Compound, Symmetry, Case, Functional, Remark, Result
Hf2TiSe3Te3, Cm, "2D sheet, 1 layer", PBE+D3(BJ), -, DOS within ~0.2 eV of E_F 0.259 states/eV per atom
(1 1 1) Au3Zn surface, Pm-3m, 9.3 Å film, LDA, "doubtful: the k-mesh, or the interpolation on it, may be too coarse", DOS within ~0.2 eV of E_F 0.249 states/eV per atom
Pt2Si3, P63/mmc, -, LDA, -, DOS within ~0.2 eV of E_F 0.316 states/eV per atom
(1 1 0) D03 Fe3Ga surface, Fm-3m, 8.0 Å film, LDA, -, DOS within ~0.2 eV of E_F 0.983 states/eV per atom; DOS spin polarization near E_F -38.86 %; maximum atom-resolved spin moment 2.410 Bohr magnetons
(1 0 0) ordered W0.5Mo0.5Si2 surface, C2/m, 7.8 Å film, PBEsol, -, DOS within ~0.2 eV of E_F 0.519 states/eV per atom
α-titanium(III) chloride, -, -, PBE+D3(BJ), -, DOS within ~0.2 eV of E_F 0.666 states/eV per atom; DOS spin polarization near E_F 99.98 %; maximum atom-resolved spin moment 0.834 Bohr magnetons
(0 0 1) orthorhombic iridium monosilicide surface, -, 6.3 Å film, PBE, -, DOS within ~0.2 eV of E_F 0.470 states/eV per atom
ordered Mg0.75Cd0.25, -, "film, in (111) orientation,, about 8 Å thick, with Bi for the outermost Cd", revPBE, doubtful, DOS within ~0.2 eV of E_F 0.355 states/eV per atom
Co (cobalt), -, "film, in (001) orientation,, about 10 Å thick, with Cu for the outermost Co", PBEsol, doubtful, DOS within ~0.2 eV of E_F 0.984 states/eV per atom; DOS spin polarization near E_F -67.72 %; maximum atom-resolved spin moment 1.679 Bohr magnetons
ordered Sn0.5Ge0.5Se2, P2/m, "2D sheet, 2 layers", optB86b-vdW, doubtful, DOS within ~0.2 eV of E_F 0.118 states/eV per atom
(0 1 0) Ru2Pt surface, Immm, 7.6 Å film, PBE, -, DOS within ~0.2 eV of E_F 1.472 states/eV per atom
AgAl3, P2/c, "(110) surface, 14.3 Å film", PBE, -, DOS within ~0.2 eV of E_F 0.330 states/eV per atom